Crystal; Case; Theory; Remark; c-axis soft-mode contribution normalized to the c-axis ionic dielectric constant
anatase TiO2 with 1 Gd for Ti and 1 F for O in 8 formula units; lowest arrangement found, stress-free, space group Cm, the ideal anatase cell's axes a ≤ b; r2SCAN+rVV10; "this method missed its lab check; the cell is polar, so this may be a frozen ferroelectric's response"; 0.31
anatase TiO2 with 1 Mg for Ti and 1 interstitial Mg in 8 formula units; lowest arrangement found, stress-free, space group P1, the ideal anatase cell's axes a ≤ b; LDA; "the same calculation in r2SCAN+rVV10 missed its lab check; the cell is polar, so this may be a frozen ferroelectric's response"; 0.10